{"formula": "SiO₂(101) surface (α-cristobalite) bearing 4.9 OH/nm² as single silanols", "case": "reaction O-SiMe3* + ZrCl4 → O-ZrCl3* + SiMe3Cl (inhibitor's displacement; following O-H* + SiMe3(NMe2) → O-SiMe3* + HNMe2; the grafted Si is bonded to one O of the surface), 1.63 nm² supercell", "xc": "r2SCAN+rVV10", "remark": "not checked against measurements; a higher saddle may lie on the way", "activation barrier (from the adsorbed state) [eV]": 1.81, "transition-state energy (relative to the separated reactants) [eV]": 0.71, "reverse barrier (from the adsorbed products) [eV]": 1.51, "overall barrier (largest rise from any state to a later one, desorption included) [eV]": 1.81}
{"formula": "clean Si(001)-2×1", "case": "reaction SiHCl3(g) → SiHCl2* + Cl* (dissociative adsorption; the two halves go to the two atoms of one dimer) at whichever two nearby dimer atoms give the lowest path (bare Si and bare Si), 2.36 nm² cell", "xc": "rev-vdW-DF2//r2SCAN+rVV10", "remark": "r2SCAN+rVV10 missed its lab check on barriers; a barrierless path may exist", "activation barrier (from the adsorbed state) [eV]": 0.16, "transition-state energy (relative to the separated reactants) [eV]": -0.23, "reverse barrier [eV]": 2.06, "overall barrier (largest rise from any state to a later one) [eV]": 0.16}